Calculated properties

YAlO3 (R-3c)
functional: AM05
computed smallest direct gap: 5.107 eV

TlCl (Cmcm)
functional: GW (G0W0@PBE)
computed smallest direct gap: 3.500 eV
measured: TlCl (CsCl structure, Pm-3m): smallest direct gap 3.41 eV (4.2 K, X6+ to X6-)